[BLYP] AlP (space group P42/mnm) (remark: without LO-TO splitting): maximum zone-center phonon frequency (no LO-TO splitting) = 438 cm-1
[optPBE-vdW] RbCdP (space group P4/nmm): K0 = 28 GPa
[mBJ] HfO2 (space group Pca21), (100) in-plane biaxial strain of -2%: calculated energy gap = 6.08 eV [experimental value: unstrained HfO2 (phase not stated): band gap = 5.68 eV]
[PBEsol] Be3CdZn3Se7 (space group R3m): ΔHf = -0.65 eV per atom